First-principles data

formula; functional; remark; result
Al0.875Ga0.125As0.25Sb0.75/GaSb on a (001) GaSb substrate; HSE06 with spin–orbit coupling; -; "conduction band lineup (second layer measured from the first layer) -0.288 eV; valence band lineup (first layer measured from the second layer) -0.483 eV; calculated Eg(first layer) 1.361 eV; calculated Eg(second layer) 0.589 eV"
Ga0.875Al0.125As/AlP0.1875As0.8125 on a (001) GaAs substrate; HSE06 with spin–orbit coupling; -; "conduction band lineup (second layer measured from the first layer) -0.063 eV; valence band lineup (first layer measured from the second layer) 0.583 eV; calculated Eg(first layer) 1.439 eV; calculated Eg(second layer) 1.959 eV"
BaGe0.75Hf0.25O3/YLu0.75Ga0.25O3 on a (001) BaGe0.75Hf0.25O3 substrate; a dielectric-dependent hybrid with spin–orbit coupling; this method failed a lab check: barrier for electrons; conduction band lineup (second layer measured from the first layer) 2.794 eV
Ga0.875In0.125N/In0.0625Al0.3125Ga0.625N on a (10−10) GaN substrate; HSE06 with spin–orbit coupling; -; "conduction band lineup (second layer measured from the first layer) 0.443 eV; calculated Eg(first layer) 2.769 eV; calculated Eg(second layer) 3.431 eV"
Al0.1875Ga0.8125As0.25Sb0.75/In0.625Ga0.375As0.8125Sb0.1875 on a (001) GaSb substrate; HSE06 with spin–orbit coupling; -; "conduction band lineup (second layer measured from the first layer) -0.659 eV; valence band lineup (first layer measured from the second layer) 0.201 eV; calculated Eg(first layer) 0.580 eV; calculated Eg(second layer) 0.123 eV"
Ga0.1875Al0.8125Sb/GaSb on a (110) GaSb substrate; HSE06 with spin–orbit coupling; -; "conduction band lineup (second layer measured from the first layer) -0.426 eV; valence band lineup (first layer measured from the second layer) -0.340 eV; calculated Eg(first layer) 1.359 eV; calculated Eg(second layer) 0.593 eV"
Al0.125Ga0.875Sb/AlSb on Al0.75Ga0.25Sb(001); HSE06 with spin–orbit coupling; -; "conduction band lineup (second layer measured from the first layer) 0.454 eV; valence band lineup (first layer measured from the second layer) 0.431 eV; calculated Eg(first layer) 0.637 eV; calculated Eg(second layer) 1.522 eV"
Ga0.5Al0.5As/Ga0.3125Al0.6875As on a (001) GaAs substrate; HSE06 with spin–orbit coupling; -; "conduction band lineup (second layer measured from the first layer) -0.109 eV; valence band lineup (first layer measured from the second layer) 0.107 eV; calculated Eg(first layer) 1.956 eV; calculated Eg(second layer) 1.954 eV"
BaGeO3/BiScO3 on a (001) BiScO3 substrate; a dielectric-dependent hybrid with spin–orbit coupling; this method failed a lab check: barrier for electrons; conduction band lineup (second layer measured from the first layer) 2.346 eV
LaScO3/PbSnO3 on a (001) PbSnO3 substrate; a dielectric-dependent hybrid with spin–orbit coupling; this method failed a lab check: barrier for electrons; conduction band lineup (second layer measured from the first layer) -2.476 eV
Zn0.625Mg0.375O/Zn0.8125Cd0.1875O on a (0001) ZnO substrate; HSE06 with spin–orbit coupling; -; "conduction band lineup (second layer measured from the first layer) -0.994 eV; calculated Eg(first layer) 3.341 eV; calculated Eg(second layer) 1.915 eV"
In0.375Al0.625As0.75Sb0.25/Al0.375In0.625As on a (110) Al0.375In0.625As substrate; HSE06 with spin–orbit coupling; -; "conduction band lineup (second layer measured from the first layer) -0.393 eV; valence band lineup (first layer measured from the second layer) 0.211 eV; calculated Eg(first layer) 1.313 eV; calculated Eg(second layer) 1.131 eV"
InAs0.6875P0.3125/CdS0.6875Se0.3125 on InP(110); HSE06 with spin–orbit coupling; this method failed a lab check: barrier for electrons; conduction band lineup (second layer measured from the first layer) 0.021 eV
CdSe0.375Te0.625/Zn0.0625Mg0.9375Se0.25Te0.75 on CdSe0.8125Te0.1875(001); HSE06 with spin–orbit coupling; -; "conduction band lineup (second layer measured from the first layer) 1.131 eV; valence band lineup (first layer measured from the second layer) 0.564 eV; calculated Eg(first layer) 1.084 eV; calculated Eg(second layer) 2.779 eV"
GaAs/AlSb0.375As0.625 on a (001) GaP0.625Sb0.375 substrate; HSE06 with spin–orbit coupling; -; "conduction band lineup (second layer measured from the first layer) 0.139 eV; valence band lineup (first layer measured from the second layer) -0.063 eV; calculated Eg(first layer) 1.215 eV; calculated Eg(second layer) 1.290 eV"
GaSb/Zn0.6875Mg0.3125Te on GaSb(110); HSE06 with spin–orbit coupling; this method failed a lab check: barrier for electrons; conduction band lineup (second layer measured from the first layer) 0.656 eV
InP0.5As0.5/InP on a (001) InP substrate; HSE06 with spin–orbit coupling; -; "conduction band lineup (second layer measured from the first layer) 0.232 eV; valence band lineup (first layer measured from the second layer) 0.318 eV; calculated Eg(first layer) 0.834 eV; calculated Eg(second layer) 1.384 eV"
Cd0.8125Zn0.1875S/ZnTe0.3125Se0.6875 on a (001) Cd0.8125Zn0.1875S substrate; HSE06 with spin–orbit coupling; -; "conduction band lineup (second layer measured from the first layer) 0.677 eV; valence band lineup (first layer measured from the second layer) -1.071 eV; calculated Eg(first layer) 2.260 eV; calculated Eg(second layer) 1.865 eV"
Hg0.375Cd0.625Se/ZnTe on ZnTe(001); HSE06 with spin–orbit coupling; -; "conduction band lineup (second layer measured from the first layer) 1.799 eV; valence band lineup (first layer measured from the second layer) -0.507 eV; calculated Eg(first layer) 0.698 eV; calculated Eg(second layer) 1.989 eV"
AlSb/Ga0.625Al0.375Sb on a (001) InAs substrate; HSE06 with spin–orbit coupling; -; "conduction band lineup (second layer measured from the first layer) -0.070 eV; valence band lineup (first layer measured from the second layer) -0.285 eV; calculated Eg(first layer) 1.419 eV; calculated Eg(second layer) 1.064 eV"
ZnTe0.0625Se0.9375/ZnSe0.8125S0.1875 on a (110) ZnTe0.0625Se0.9375 substrate; HSE06 with spin–orbit coupling; -; "conduction band lineup (second layer measured from the first layer) -0.062 eV; valence band lineup (first layer measured from the second layer) 0.193 eV; calculated Eg(first layer) 2.178 eV; calculated Eg(second layer) 2.309 eV"
SrSnO3/PbSnO3 on a (001) PbSnO3 substrate; a dielectric-dependent hybrid with spin–orbit coupling; this method failed a lab check: barrier for electrons; conduction band lineup (second layer measured from the first layer) 0.023 eV
Al0.6875In0.3125N/Ga0.75Al0.25N on a (10−10) GaN substrate; HSE06 with spin–orbit coupling; -; "conduction band lineup (second layer measured from the first layer) 0.427 eV; calculated Eg(second layer) 3.620 eV"
Zn0.875Mg0.125Se0.9375Te0.0625/AlSb0.1875P0.8125 on a (110) GaAs substrate; HSE06 with spin–orbit coupling; this method failed a lab check: barrier for electrons; conduction band lineup (second layer measured from the first layer) -0.085 eV
Ga0.4375In0.5625Sb/Al0.0625In0.9375Sb on a (001) InAs0.0625Sb0.9375 substrate; HSE06 with spin–orbit coupling; a layer has next to no gap; "conduction band lineup (second layer measured from the first layer) 0.167 eV; valence band lineup (first layer measured from the second layer) 0.127 eV; calculated Eg(first layer) -0.100 eV; calculated Eg(second layer) 0.195 eV"
Sn0.03125Si0.96875/Ge0.78125Si0.21875 on a (001) Si0.75Ge0.25 substrate; HSE06 with spin–orbit coupling; -; "conduction band lineup (second layer measured from the first layer) 0.376 eV; valence band lineup (first layer measured from the second layer) -0.647 eV; calculated Eg(first layer) 0.982 eV; calculated Eg(second layer) 0.710 eV"
SrHf0.75Zr0.25O3/La0.5Bi0.5Sc0.5Lu0.5O3 on a (001) PrScO3 substrate; a dielectric-dependent hybrid with spin–orbit coupling; this method failed a lab check: barrier for electrons; conduction band lineup (second layer measured from the first layer) -1.098 eV
Sr0.5Pb0.5Hf0.5Ti0.5O3/CaHf0.5Ti0.5O3 on SrTiO3(001); a dielectric-dependent hybrid with spin–orbit coupling; this method failed a lab check: barrier for electrons; conduction band lineup (second layer measured from the first layer) 0.351 eV
InP0.6875As0.3125/InP on a (110) InP substrate; HSE06 with spin–orbit coupling; -; "conduction band lineup (second layer measured from the first layer) 0.109 eV; valence band lineup (first layer measured from the second layer) 0.232 eV; calculated Eg(first layer) 1.043 eV; calculated Eg(second layer) 1.384 eV"
Al0.8125In0.1875P/AlP0.6875As0.3125 on a (110) GaP substrate; HSE06 with spin–orbit coupling; -; "conduction band lineup (second layer measured from the first layer) -0.045 eV; valence band lineup (first layer measured from the second layer) -0.055 eV; calculated Eg(first layer) 1.975 eV; calculated Eg(second layer) 1.875 eV"
Ga0.4375Al0.5625As/AlP0.1875As0.8125 on a (001) GaAs substrate; HSE06 with spin–orbit coupling; -; "conduction band lineup (second layer measured from the first layer) -0.325 eV; valence band lineup (first layer measured from the second layer) 0.329 eV; calculated Eg(first layer) 1.956 eV; calculated Eg(second layer) 1.959 eV"
In0.625Al0.375As0.5625P0.4375/In0.75Ga0.25As0.375P0.625 on a (001) InP0.9375Sb0.0625 substrate; HSE06 with spin–orbit coupling; -; "conduction band lineup (second layer measured from the first layer) -0.353 eV; valence band lineup (first layer measured from the second layer) -0.123 eV; calculated Eg(first layer) 1.440 eV; calculated Eg(second layer) 0.963 eV"